crystal, case, functional, remark, result
a-In40O60, "point defect Ag_i, ⟨…⟩ over sites", HSE06 hybrid DFT, this method failed its lab check; a learned potential made the glass; only 2 of 6 sites gave a value, effective correlation energy U for charge state +2 0.14 eV
a-Zn20Sn20O60, "point defect Mn_Sn, ⟨…⟩ over sites", HSE06 hybrid DFT, this method failed its lab check; a learned potential made the glass; only 3 of 6 sites gave a value, effective correlation energy U for charge state 0 0.81 eV
a-Al50N50, "point defect Ru_Al, ⟨…⟩ over sites", HSE06 hybrid DFT, this method failed its lab check in oxides; a learned potential made the glass, effective correlation energy U for charge state +1 1.11 eV; effective correlation energy U for charge state 0 0.91 eV
a-Zr33.33O66.67, "point defect Pt_i, ⟨…⟩ over sites", HSE06 hybrid DFT, this method failed its lab check; a learned potential made the glass, effective correlation energy U for charge state +2 2.30 eV; effective correlation energy U for charge state +1 -0.97 eV; effective correlation energy U for charge state 0 2.10 eV
amorphous Si3N4, "interstitial C, mean over sites", HSE06 hybrid DFT, this method failed its lab check in oxides; a learned potential made the glass, effective correlation energy U for charge state +1 0.52 eV
a-Al25Hf12.5O62.5, "point defect Cu_Al, ⟨…⟩ over sites", HSE06 hybrid DFT, this method failed its lab check; a learned potential made the glass, effective correlation energy U for charge state -1 2.57 eV